Calculated properties

DFT-r2SCAN gives ZnHfTa2O8 (C2/c, no. 15) an electronic permittivity by r2SCAN of 4.65.
DFT-r2SCAN predicts that K2TaNbO6 (P4mm) has an electronic permittivity by r2SCAN of 4.88.
DFT-r2SCAN predicts that MgMo2O7 (P21/c) has an electronic permittivity by r2SCAN of 3.01.
DFT-r2SCAN gives Cd2Zn2PSeSBr (P21, no. 4) an electronic permittivity by r2SCAN of 5.88.
DFT-r2SCAN predicts that TiSi31C32 (P-43m, no. 215) has an electronic permittivity by r2SCAN of 6.90.
Experiment gives AgI (P63mc) an electronic permittivity of 4.2 (β (wurtzite)). DFT-r2SCAN predicts that β-silver iodide (P63mc, no. 186) has an electronic permittivity by r2SCAN of 4.67.
DFT-r2SCAN gives Ca4H5(NH)(NH2) (C2/m, no. 12) an electronic permittivity by r2SCAN of 3.80.
DFT-r2SCAN predicts that BiGaO3 (Cmc21, no. 36) has an electronic permittivity by r2SCAN of 5.19.
DFT-r2SCAN predicts that ordered Mg0.25Cd0.75S (P-43m, no. 215) has an electronic permittivity by r2SCAN of 4.94.
In the lab, BaSnO3 (Pm-3m) shows an electronic permittivity of 3.39 (single crystal, 298 K, melt-grown, ellipsometry). DFT-r2SCAN gives cubic BaSnO3 (Pm-3m) an electronic permittivity by r2SCAN of 4.35.
DFT-r2SCAN gives elpasolite Rb2NaGaF6 an electronic permittivity by r2SCAN of 2.10.
DFT-r2SCAN gives Si2As2H7 (P-1) an electronic permittivity by r2SCAN of 3.61.
DFT-r2SCAN predicts that GeSi7C8 (P3m1) has an electronic permittivity by r2SCAN of 6.73.
DFT-r2SCAN gives Li2LaInSe4 (I-42m, no. 121) an electronic permittivity by r2SCAN of 6.78.
DFT-r2SCAN predicts that Cu3Cd2In3Si4S16 (P-4, no. 81) has an electronic permittivity by r2SCAN of 5.85.
DFT-r2SCAN gives La2Ti3O9 (I4/mcm) an electronic permittivity by r2SCAN of 5.58.
DFT-r2SCAN predicts that MgHg3SeS3 (Pmm2, no. 25) has an electronic permittivity by r2SCAN of 8.46.
DFT-r2SCAN predicts that Li2CdCl4 (Fd-3m, no. 227) has an electronic permittivity by r2SCAN of 2.99.
DFT-r2SCAN predicts that AgPt2Se3 (P-3m1, no. 164) has an electronic permittivity by r2SCAN of 26.59.
DFT-r2SCAN predicts that silicon diselenide (P21/c, no. 14) has an electronic permittivity by r2SCAN of 5.27.
DFT-r2SCAN predicts that In3AlS6 (R3) has an electronic permittivity by r2SCAN of 7.60.
DFT-r2SCAN gives BeScAlO4 (Pnma, no. 62) an electronic permittivity by r2SCAN of 3.50.
DFT-r2SCAN gives CaSc4Al6O16 (C2/m, no. 12) an electronic permittivity by r2SCAN of 3.33.
DFT-r2SCAN predicts that CsCuZrSe2S (Cmcm, no. 63) has an electronic permittivity by r2SCAN of 7.95.